DFT results

## WSnSe4 (space group #10)
LDA+SOC results
remark: doubtful: it includes the strain energy of another functional's geometry
mixing energy relative to SnSe2 and WSe2 in the P-3m1 structure: 51.41 meV/atom

## Sn2CuPd5 (space group #55)
DFT (r2SCAN) results
density of states N(E) averaged over approximately EF ± 0.4 eV: 0.355 states/eV per atom

## Ga6Cu4La (space group #187), Cd substitutional on Ga (12-fold site), on 1 of 18 sublattice sites
optB88-vdW results
remark: doubtful: it includes the strain energy of another functional's geometry
substitution energy E_sub: 0.3 eV

## Si3Ge2Sn (space group Cm), (010) surface, 4.0 Å film, hydrogen-capped
DFT (LDA) results
ionization energy: 5.0 eV

## MoTiSi (space group #62), neutral Mo on the Ti site, supercell of 24 atoms
DFT (r2SCAN) results
density of states N(E) averaged over approximately EF ± 0.4 eV: 0.550 states/eV per atom

## Ba3SiO5 (space group P-43m), neutral O vacancy (4-fold site), 36-atom cell
hybrid DFT (HSE06) results
calculated maximum bandgap in the neighbourhood of the Fermi energy: 3.034 eV
calculated E_LUMO − E_HOMO: 3.034 eV

## AlSr, film, in (11-20) orientation,, ~9 Å thick, outermost Al replaced by Ga
DFT (PBEsol) results
density of states N(E) averaged over approximately EF ± 0.2 eV: 1.010 states/eV per atom

## Al2Ga3NP4 (space group #8)
PBEsol+D3(BJ) results
harmonic average of the effective mass of holes over crystal directions: 0.251 m0

## ordered In0.5Al0.5S (space group #140), (100)-oriented surface, 7.8 Å thin film
r2SCAN+D4 results
EA: 4.9 eV

## Co3SnGe2 (space group #191), Zn substitutional on Sn, on 1 of 6 sublattice sites
r2SCAN+SOC results
density of states N(E) averaged over approximately EF ± 0.4 eV: 0.632 states/eV per atom

## Co2ZrP2, film, in (100) orientation,, thickness ≈ 7 Å, indices referred to the ordered cell, Ni substituted for the outermost Co
hybrid DFT (HSE06) results
WF: 4.5 eV

## Ru (space group R-3m), (11-20) surface, 6.7 Å film
DFT (LDA) results
density of states N(E) averaged over approximately EF ± 0.2 eV: 1.302 states/eV per atom

## SnCa2O4 (space group #55), Na substitutional on Ca, on 1 of 8 sublattice sites
hybrid DFT (HSE06) results
calculated maximum bandgap in the neighbourhood of the Fermi energy: 3.912 eV
calculated E_LUMO − E_HOMO: 0.176 eV
total magnetic moment per cell: 1 μB
max. atomic spin moment ms: 0.316 μB
experimental value: undoped SnCa2O4 (Pbam): band gap = 5.05 eV

## AgAuCaSr, film, in (110) orientation,, ~8 Å thick, outermost Ag replaced by Hg
rev-vdW-DF2 results
calculated band gap: 0.0 eV

## ZnNi4Ca2P3 (space group #115), neutral P monovacancy (5-fold site), supercell of 30 atoms
hybrid DFT (HSE06) results
density of states N(E) averaged over approximately EF ± 0.4 eV: 0.321 states/eV per atom

## Pd2GeO6 (space group C2/m), sheet, 3 layers
SevenNet-0+D3(BJ) (machine-learned potential) results
cleavage energy Ecl: 0.2 J/m2

## SnNi8As2 (space group #2), (100)-oriented surface, 12.3 Å thin film
DFT (LDA) results
density of states N(E) averaged over approximately EF ± 0.2 eV: 0.710 states/eV per atom

## AuPtNb (space group #63)
PBEsol+DMFT results
max. long-lived d moment (PM state): 0.112 μB
maximum equal-time d-shell moment: 1.738 μB
quasiparticle mass renormalisation: 1.073

## Ti2NSb (space group #194)
PET-OMAD-S (machine-learned potential) results
V/N: 14 Å³/atom

## Cs2TeI4 (space group #139), (101)-oriented surface, 12.9 Å thin film
r2SCAN+D3(BJ)-ATM results
ionization energy: 5.2 eV

## SrCuO4 (space group P-1), (001) surface, 12.2 Å film
DFT (r2SCAN) results
E_surf: 0.7 J/m2

## MoTi2CrN4 (space group #156), W substitutional on Cr, on 1 of 4 sublattice sites
mBEEF results
remark: doubtful: it includes the strain energy of another functional's geometry
substitution energy E_sub: -0.6 eV

## GaNi6Fe5 (space group #12)
hybrid DFT (HSE06) results
net spin moment: 1.6 Bohr magnetons per atom

## Fe2YbGe2 (space group #139), (100)-oriented surface, 5.8 Å thin film
SevenNet-l3i5 (machine-learned potential) results
E_surf: 1.2 J/m2

## TiNbAlN (space group P-6m2)
r2SCAN+SOC results
ΔHf: -1.1 eV atom⁻¹

## NbK2RbO4 (space group #121), (100)-oriented surface, 5.9 Å thin film
HISS results
calculated direct gap Eg,dir: 5.166 eV

## CuPt7Ni (space group #44)
DFT (PBEsol) results
ΔHf: 0.0 eV atom⁻¹

## IrPdZnSn (space group I-4m2), neutral Sn vacancy, 32-atom cell
DFT (LDA) results
density of states N(E) averaged over approximately EF ± 0.4 eV: 0.315 states/eV per atom

## BiPd4Pt4 (space group #139), neutral Pd monovacancy, supercell of 27 atoms
DFT (PBEsol) results
density of states N(E) averaged over approximately EF ± 0.4 eV: 0.995 states/eV per atom

## B2 GaCo (space group #221), Sn substitutional on Co, on 1 of 16 sublattice sites
N12 results
substitution energy E_sub: 3.4 eV

## InAu2AgSb2 (space group #115), neutral Au monovacancy, supercell of 24 atoms
hybrid DFT (HSE06) results
density of states N(E) averaged over approximately EF ± 0.4 eV: 0.331 states/eV per atom

## MnAsSeS3 (space group #2)
DFT (LDA) results
density of states N(E) averaged over approximately EF ± 0.4 eV: 0.329 states/eV per atom
DOS spin polarization near EF: -30.31 %
max. atomic spin moment ms: 2.442 μB